Computed values

With rev-vdW-DF2, we obtain for the band of the rock of NH2 bonded to two Si (one mode per cell) at the reacting site before the step N-MoCl4* + NH3 → N-MoCl3(NH2)* + HCl (earlier: MoCl5 binds at N-H and loses Cl as HCl; one surface proton had also moved) on β-Si<sub>3</sub>N<sub>4</sub>(0001) with 6.0 NH<sub>2</sub>/nm² and 6.0 NH/nm² (simulation cell of 1.5 nm²) (remark: not checked against measurements; less sure, as it couples to atoms that were held) an infrared intensity (per cell, field normal to the surface) of 6.3 km/mol.
Calculations on an O atom (of a hydroxyl; neighbours Ga at 1.85 Å (which has 4 O), Ga at 1.88 Å (4 O); H at 1.028 Å; 1.03 Å from the defect) at interstitial H (charge +1; as a hydroxyl; nearest metals Ga at 2.4 Å, Ga at 2.5 Å, Ga at 2.5 Å, Zn at 2.6 Å and Zn at 2.7 Å) in amorphous ternary oxide containing gallium and zinc in a mole ratio of 1 to 1 with LAK with a full core hole on r²SCAN geometries (remark: such values missed their lab check; a learned potential made the glass) yield a shift of the onset of the O K-edge absorption (relative to the same atom without the defect) of 2.57 eV and a shift of the centroid of the O K-edge absorption (relative to the same atom without the defect) of 1.48 eV.
Calculations on a single Mn adatom at an A step (with a square microfacet) of Ir(111) with r²SCAN+rVV10 (remark: this method missed its lab check on metal adatoms) yield an adsorption energy at the step's foot, from the free atom (negative if bound) of -5.138 eV.
With rev-vdW-DF2, we obtain for the reaction AlCpI2* → AlI2* + (Cp)* on Al-terminated NiAl(100) (remark: this method missed its lab check) an energy of the transition state relative to the gas-phase reactant of -3.41 eV.
With r²SCAN on r²SCAN+rVV10 geometries, we obtain for a surface Zr atom (bonded to 6 O, and to O of the adsorbate; 1.1 Å below the adsorbate-free surface's top heavy atom) beside reacted MeOH (split into CH3O (on Zr) and H (on O)) on clean monoclinic ZrO<sub>2</sub>(001) slab (adsorbed at an areal density of 0.93/nm²) (remark: the surface is metastable, as it has a lower form; other products may be lower) a Bader charge of Zr (ground state) of 2.66 e and a Bader charge of Zr (with the core hole, counting its charge) of 2.70 e.
With HSE06 on r²SCAN geometries, we obtain for an O atom (bonded to 1 In and 3 Zn at 1.94 to 2.16 Å) in amorphous InGaZnO_x (In/Ga/Zn molar ratio 1/1/4) (melt-quench model no. 5, without defects) (remark: such values missed their lab check; a learned potential made the glass) a quadrupole coupling C_Q of ¹⁷O of 1.54 MHz.
With DD-PBE0, we obtain for a single Cl-for-O substitution in an amorphous oxide with cation composition In:Ga:Zn = 1:3:2 (remark: a learned potential made the glass; not checked against measurements; a lower hop is often missed; one hop doesn't show how mobile it is) a standard deviation over sites of the lowest single-hop barrier (charge +1, Cl moves to another place) of 0.72 eV.
Calculations on the aqueous PAA + HF oxidation of the Si–Ge bond of Si(OH)<sub>3</sub>–GeH<sub>3</sub>, a SiGe cluster model (multi-step oxidation pathway, 3 extra explicit waters, 1 mol L⁻¹ pre-associated etchant) with ωB97M-V/C-PCM//B3LYP-D4 (remark: this method missed its lab check) yield a Gibbs energy of the reactant complex relative to the separated reactants (25 °C) of 20.1 kJ/mol, a Gibbs energy of the first transition state relative to the separated reactants (Si-O forms and H transfer, 25 °C) of 75.8 kJ/mol, a Gibbs energy of the intermediate relative to the separated reactants (adduct, 25 °C) of 70.7 kJ/mol, a Gibbs energy of the second transition state relative to the separated reactants (Ge-O forms, Si-Ge breaks and O-O breaks, 25 °C) of 89.2 kJ/mol and a Gibbs energy of the product complex relative to the separated reactants (25 °C) of -472.5 kJ/mol.
With HSE06 on r²SCAN geometries, we obtain for an O atom (of a hydroxyl; neighbours In at 2.17 Å (which has 6 O), In at 2.27 Å (5 O), Zn at 2.34 Å (5 O); H at 0.986 Å; 0.99 Å from the defect) at interstitial H (charge -1; as a hydroxyl; nearest metals Ga at 2.4 Å, In at 2.6 Å, In at 2.7 Å, In at 2.7 Å and In at 3.2 Å) in amorphous InGaZnO_x (In/Ga/Zn molar ratio 10/1/1) (remark: such values missed their lab check; a learned potential made the glass; metals trap two of the electrons, and in HSE06 such forms are almost never as stable as charge +1; includes a lasting rearrangement of the glass) a quadrupole coupling C_Q of ¹⁷O of -5.32 MHz and a field-gradient asymmetry η of 0.13.
Calculations on Mo<sub>5</sub>Si<sub>3</sub> in I4/mcm (W<sub>5</sub>Si<sub>3</sub> structure, under uniaxial tensile stress along [100]) with RPBE yield a true tensile stress (at 15% tensile strain) of 22.3 GPa, a true tensile stress (at 17.5% tensile strain) of 22.7 GPa, a true tensile stress (at 20% tensile strain) of 22.7 GPa and a true tensile stress (at 22.5% tensile strain) of 22.1 GPa.
Calculations on Pd at an interstitial site (Pd<sub>i</sub>) in ordered GeSe<sub>0.75</sub>S<sub>0.25</sub> in P-1 (ordered phase of the alloy) with hybrid DFT (HSE06) (remark: a lower state may be missing; a charge may not be stable; this method missed its lab check on levels) yield a zero phonon line (electron capture at charge +1) of 1.14 eV, a relaxation energy (electron capture at charge +1) of 0.34 eV, an emission peak if radiative (electron capture at charge +1) of 0.80 eV and an emission width at 300 K (electron capture at charge +1) of 0.32 eV.
Calculations on the reaction O-SiHCl2* + OH → O-SiCl2(OH)* + H (ligand's substitution by a radical; following O-H* + SiHCl3 → O-SiHCl2* + HCl; the grafted Si is bonded to one O of the surface) on α-cristobalite SiO<sub>2</sub>(101) surface with 4.9 single silanol groups/nm² (simulation cell of area 1.63 nm²) with RPBE//r²SCAN+rVV10 (remark: not checked against measurements) yield a reaction energy (from the separated reactants to the separated products) of -1.57 eV.
With DFT (r2SCAN), we obtain for a Zn atom (bonded to 5 O; to 4 O without the defect; 3.78 Å from the defect) at an O vacancy holding one H (charge -1; as H on metal; the missing O was bonded to 2 In and 1 Zn; nearest metals In at 1.5 Å, In at 1.8 Å, Zn at 2.1 Å, Ga at 3.3 Å and Zn at 3.5 Å) in amorphous InGaZnO4 of low density (5.24 g/cm³) (remark: such values missed their lab check; a learned potential made the glass; it may ionize in a larger cell; metals trap two of the electrons, and in HSE06 such forms are almost never as stable as charge +1) a quadrupole coupling C_Q of ⁶⁷Zn of -21.1 MHz and a field-gradient asymmetry η of 0.67.
With DD-r²SCAN, we obtain for Cu on Ti's site in rutile TiO2 in P42/mnm (net spin 1 μB at charge -2 and 0 μB at charge -3) (remark: depends on the cell's size) a mass-weighted displacement ΔQ between the charge states (-2/-3) of 2.08 amu^½ Å and a largest displacement of an atom between the charge states (-2/-3) of 0.17 Å.
Calculations on the Sb PKA in AlSb in F-43m (4-fold coordinated by Al, 144 atoms in the cell, 0 K, knock-on direction ≈3° from [111] and 68° from an outward bond vector, Al atom 4.6 Å ahead and 2.3 Å off that line, one run with recoil energy 13.1 eV) with r²SCAN molecular dynamics yield a distance of the struck atom from its site (at 79.61 fs) of 2.90 Å, a distance of the struck atom from its site (at 113.7 fs) of 3.50 Å, a distance of the struck atom from its site (at 172.14 fs) of 4.11 Å, a distance of the struck atom from its site (at 254.92 fs) of 4.45 Å, a distance of the struck atom from its site (at 386.4 fs) of 4.97 Å and a distance of the struck atom from its site (at 576.32 fs) of 4.85 Å.
Calculations on an O atom (bonded to 3 In; to 4 In without the defect; 3.72 Å from the defect) at interstitial H (charge -1; as H on metal; nearest metals In at 1.8 Å, In at 2.3 Å, In at 2.4 Å, In at 3.6 Å and In at 3.7 Å) in amorphous ternary oxide containing indium and zinc in a mole ratio of 5 to 1 with HSE06 on r²SCAN geometries (remark: such values missed their lab check; a learned potential made the glass; usually not the lowest form at this charge; includes a lasting rearrangement of the glass) yield a quadrupole coupling C_Q of ¹⁷O of 3.99 MHz.
With r²SCAN+rVV10, we obtain for a single Nb adatom at an A step (with a square microfacet) of Al(111) (remark: this method missed its lab check on barriers; the adatom is metastable, as it's lower once it enters or rearranges the surface; functionals disagree on its spin) a hopping barrier on the upper terrace of 0.132 eV, a hopping barrier along the step's foot of 0.464 eV, a barrier for descending the step by a hop, from its upper edge of 1.026 eV, a Ehrlich-Schwoebel barrier by a hop (descent saddle less terrace saddle) of 0.867 eV, a barrier for descending the step by exchange, from its upper edge of 0.015 eV and a Ehrlich-Schwoebel barrier by exchange (descent saddle less terrace saddle) of -0.145 eV.
With r²SCAN-D4/SMD//B3LYP-D4, we obtain for HF<sub>2</sub>⁻-mediated Si–O bond scission in the SiO<sub>2</sub> model cluster Si(OSiH<sub>3</sub>)F<sub>2</sub>-OSiH<sub>3</sub> in water (6 extra explicit H2O, [etchant] = 1 M, associative pathway) (remark: this method missed its lab check) a Gibbs energy barrier at 25 °C (largest rise from the reactants or any minimum reached first) of 29.4 kJ/mol and a log10 of the Eyring rate per bond in s⁻¹ (25 °C, 1 mol/L of etchant) of 7.6.
With DFT (PBEsol), we obtain for the RuO<sub>2</sub>(110)-supported Bi_4 cluster (bare support) (lowest in energy among the flat-lying isomers) (remark: the slab's magnetism may be an artefact) a shortest Bi-Bi distance within the cluster of 3.02 Å, a shortest distance to a surface O atom of 2.15 Å, a net Bader charge on the cluster of 2.24 e, a net Hirshfeld spin moment on the cluster of 0.0 μB and an adhesion energy against the free cluster frozen in this shape (positive if bound) of 6.67 eV.
Calculations on a Be dopant on an Al site paired with a Ge dopant on an Al site (Be<sub>Al</sub>–Ge<sub>Al</sub>) in AlN (charge state +1, C1 symmetry) with DFT (r2SCAN) yield a mean distance from Be to 2 N neighbours (for the defect's Be) of 1.705 Å and a net spin moment of 1 μB.
With r²SCAN with a full core hole, we obtain for an O atom (neighbours Ga at 1.81 Å (which has 4 O), Ga at 1.89 Å (6 O), In at 2.03 Å (5 O); 2.52 Å from the defect) at an O vacancy (charge 0; the missing O was bonded to 2 In and 2 Ga; nearest metals Ga at 1.8 Å, In at 1.8 Å, Ga at 2.2 Å, In at 2.8 Å and Ga at 3.5 Å) in amorphous ternary oxide containing indium and gallium in a mole ratio of 1 to 2 (remark: such values missed their lab check; a learned potential made the glass; includes a lasting rearrangement of the glass) a shift of the onset of the O K-edge absorption (relative to the same atom without the defect) of 0.05 eV and a shift of the centroid of the O K-edge absorption (relative to the same atom without the defect) of -0.07 eV.
With hybrid DFT (HSE06), we obtain for a C dopant on an O site paired with a Sc dopant on a Hf site (C<sub>O</sub>–Sc<sub>Hf</sub>) in ordered Hf<sub>0.5</sub>Zr<sub>0.5</sub>O<sub>2</sub> in Pc (polar orthorhombic phase, Hf and Zr in alternate (001) planes, charge 0, spin 1/2, on the O site with 2 Hf and 1 Zr at a mean 2.11 Å, about C1 symmetry, nucleus: Sc with 6 O at 2.03 to 2.28 Å and 1 C at 2.26 Å, part of the defect, 2.26 Å from the atom with the most spin) (remark: not checked against measurements; this charge is never the stable one) a quadrupole coupling eQVzz/h of ⁴⁵Sc of 23.8 MHz and a field-gradient asymmetry η of 0.63.
With ωB97M-V//ωB97X-D3(BJ), we obtain for the reaction of Ta(CH<sub>3</sub>)<sub>3</sub>Cl<sub>2</sub> with PH<sub>3</sub> to form Ta(CH<sub>3</sub>)<sub>3</sub>(PH<sub>2</sub>)Cl and HCl in the gas phase (remark: this method missed its lab check on activation energies; the saddle lies below the separated products) an activation enthalpy at 298 K (from separated reactants, singlet path) of 139.8 kJ/mol.
Calculations on Ru(acac)3* -> Ru(CH<sub>3</sub>C(O)CHC(CH<sub>2</sub>)O)(acac)2* + H* on Ru(10-15), Si precoverage 5.9 per nm² (1.69 nm² cell, acac: acetylacetonate) with harmonic transition-state theory on RPBE//rev-vdW-DF2 (remark: may be too fast, as any rise to the separated fragments isn't counted; the reactant is unbound in this method, so this means little) yield a log10 of the forward rate constant in s⁻¹ (200 °C) of 12.8, a log10 of the forward rate constant in s⁻¹ (300 °C) of 13.0 and a log10 of the forward rate constant in s⁻¹ (400 °C) of 13.1.
With r²SCAN+rVV10, we obtain for the reaction Ge-H* + SiH2Cl2 → Ge-Cl* + SiH3Cl (ligand's swap with surface hydrogen) on H-covered Ge(100)-(2×1) at 1 ML (one H per dimer atom) (surface supercell of 1.28 nm²) a zero-point correction to the activation barrier (from the adsorbed state) of -0.02 eV, a zero-point correction to the transition-state energy (relative to the separated reactants) of 0.00 eV, a zero-point correction to the adsorption energy before reaction of 0.02 eV and a zero-point correction to the reaction energy (from the separated reactants to the separated products) of -0.01 eV.
Calculations on N_O point defect close to the interface of amorphous SiO<sub>2</sub> on amorphous InGaZnO<sub>4</sub> (site with 1 Ga, 1 In and 1 Si neighbors in amorphous InGaZnO<sub>4</sub>, 0.8 Å away from interface 1) with hybrid DFT (HSE06) (remark: one site in one model; includes a wider rearrangement of the stack; this method missed its lab check) yield an effective correlation energy U (charge 0) of 0.45 eV.
With DFT (r2SCAN), we obtain for an In atom (bonded to 6 O; 2.88 Å from the defect) at interstitial H (charge -1; as a hydroxyl; nearest metals Zn at 2.5 Å, Zn at 2.6 Å, In at 2.7 Å, In at 2.8 Å and In at 2.9 Å) in amorphous ternary oxide containing indium and zinc in a mole ratio of 2 to 1 (remark: not checked against measurements; a learned potential made the glass; metals trap two of the electrons, and in HSE06 such forms are almost never as stable as charge +1; includes a lasting rearrangement of the glass; without the cell's charged background, about 0.2 eV higher per unit of positive charge; with the core hole its sign may differ) an initial-state In 1s binding-energy shift (relative to its element's mean in the defect-free film) of -0.33 eV and an initial-state In 1s binding-energy shift (relative to the same atom without the defect) of -0.05 eV.
With rev-vdW-DF2 on r²SCAN+rVV10 geometries, we obtain for one HCl molecule in TiSi<sub>2</sub>O<sub>6</sub> glass (at one cell's bottleneck, in a ring of 2 Ti, 4 Si and 6 O atoms, centred 1.8 Å from the nearest atom of the undisturbed glass, closest contact H to O 2.14 Å) (remark: not checked against measurements; a learned potential made the glass; for the intact gas, which may also react with the glass; counted from a lower form of the glass) a barrier to diffusion (highest point of the easiest path through the glass, relative to the lowest site) of 1.79 eV.
With LAK with a full core hole on r²SCAN geometries, we obtain for an O atom (neighbours Ga at 1.85 Å (which has 4 O), Ga at 1.86 Å (4 O), In at 2.13 Å (5 O); 3.92 Å from the defect) at an O vacancy (charge 0; the missing O was bonded to 1 In and 3 Ga; nearest metals In at 1.8 Å, Ga at 2.0 Å, Ga at 2.3 Å, Ga at 2.3 Å and Zn at 3.5 Å) in amorphous In-Ga-Zn oxide (In:Ga:Zn = 2:3:1) (remark: such values missed their lab check; a learned potential made the glass) a shift of the onset of the O K-edge absorption (relative to the same atom without the defect) of 0.21 eV and a shift of the centroid of the O K-edge absorption (relative to the same atom without the defect) of -0.27 eV.
Calculations on a Ga atom (bonded to 6 O; 3.08 Å from the defect) at interstitial H (charge -1; as a hydroxyl; nearest metals Ga at 2.5 Å, In at 2.7 Å, Ga at 2.7 Å, In at 2.9 Å and Ga at 3.1 Å) in amorphous InGaZnO_x (In/Ga/Zn molar ratio 3/1/1) with DFT (r2SCAN) (remark: not checked against measurements; a learned potential made the glass; it may ionize in a larger cell; metals trap two of the electrons, and in HSE06 such forms are almost never as stable as charge +1; includes a lasting rearrangement of the glass; without the cell's charged background, about 0.2 eV higher per unit of positive charge; with the core hole its sign may differ) yield an initial-state Ga 1s binding-energy shift (relative to its element's mean in the defect-free film) of -0.12 eV and an initial-state Ga 1s binding-energy shift (relative to the same atom without the defect) of 0.06 eV.
With HSE06 on r²SCAN+rVV10 geometries, we obtain for a bilayer of α-In2Se3-type Al2Se3 (fourfold side down) on α-In2Se3-type Al2Se3 (fourfold side up) in AcBbA BaAcB stacking (stacking notation starts at the bottom, capitals mark anions) (remark: not checked against measurements) a valence band maximum relative to the vacuum above (at 0.24 of the way from Γ to M) of -7.110 eV, a share of the valence band maximum on layer 1 from the bottom of 50 %, a share of the valence band maximum on layer 2 from the bottom of 50 %, a conduction band minimum relative to the vacuum above (at M) of -4.866 eV, a share of the conduction band minimum on layer 1 from the bottom of 50 % and a share of the conduction band minimum on layer 2 from the bottom of 50 %.
With DFT (LDA), we obtain for polar orthorhombic (Pca21) Hf0.5Zr0.5O2 with Mg on 6.25% of the cation sites and W on 6.25% of the cation sites (stress-free, one quasi-random Hf14Zr14Mg2W2O64 cell, lowest unconstrained path found for polarization reversal in 32 formula units) (remark: not checked against measurements) a switching barrier of 36.7 meV per formula unit.